We ran DFT (r2SCAN) on PbHg₂O₂(SO₄) (P1̄) and found that its S–O nearest-neighbor distance is 1.48 Å, its Hg–O nearest-neighbor distance is 2.01 Å and its Pb–O nearest-neighbor distance is 2.45 Å. We ran DFT (r2SCAN) on Ca₂Mn₂As₂N (I4/mmm) and found that its atomic volume is 18.2 Å³ per atom. When Rb₃Ac₃PaSe₈ (R3̄m) is calculated with r2SCAN+rVV10, the ΔE to next VB (same spin) is 1.83 eV and the E_VBM − E_VBM(opposite spin) is 1.87 eV. We ran DFT (r2SCAN) on AgPdSe₂ (R3̄m) and found that its atomic volume is 19.6 Å³ per atom. When PdAs3 (Im-3) is calculated with DFT (r2SCAN), the ΔH_f is -0.21 eV per atom. When NaTl₂CrF₆ (Fm3̄m) is calculated with r2SCAN+U, the net magnetic moment μ is 0.30 μB per atom. We ran DFT (r2SCAN) on PuPd (Pnma) and found that its Pu-site μ_spin magnitude (incl. SOC) is 4.80 μ_B and its total spin magnetization with SOC is 5.38 μB per formula unit. When RbAuNpS₃ (Cmcm) is calculated with r2SCAN+rVV10, the magnetic moment on the gold atom is -0.04 μ_B and the magnetic moment on the neptunium atom is 2.99 μ_B.